{"formula": "Zn cluster with 6 atoms on Cu(100)", "case": "unreacted with the surface", "xc": "r²SCAN+rVV10", "remark": "this method missed its lab check; a larger cell may hold a lower, longer shape", "energy of the heaped or upright form less the flat-lying form [eV]": 0.66}
{"formula": "Pt_6 supported on β-Si₃N₄ (10-10) with 4.5 NH₂ per nm² and 4.5 NH per nm²", "case": "unreacted with the surface", "xc": "rev-vdW-DF2", "remark": "the same calculation in r2SCAN+rVV10 missed its lab check; an atom lies within the surface; a lower flat form between the capping groups may have been missed; rests on an intact structure that is metastable against reacting with the surface; the flat form isn't level", "energy of the heaped or upright form less the flat-lying form [eV]": 0.44}